Computed values

Task: estimate the ωB97X-D3(BJ) result for gaseous PhSH⁺ (doublet, cation of: benzenethiol).
Answer: C-S bond length 1.688 Å, S-H bond length 1.348 Å, shortest C-C bond length 1.376 Å, longest C-C bond length 1.434 Å and C-H bond length 1.093 Å